Calculated properties

Q: What does DFT-r2SCAN give for MgS2 (Pa-3)?
A: The computed bandgap is 2.81 eV.

Q: What does DFT-r2SCAN give for Mg2Zn3SeS4 (I-4m2) (temperature: 300 K)?
A: The phonon frequency below which 50% of the heat is carried for a grain size of 100 nm is 72 cm^-1 and the phonon frequency below which 90% of the heat is carried for a grain size of 100 nm is 138 cm^-1.